1. triclinic Rb$_2$IBr$_8$ (#2): r²SCAN+rVV10 nearest neighbours (Br–Br) 2.53 Å, nearest neighbours (I–Br) 2.66 Å, nearest neighbours (Rb–Br) 3.53 Å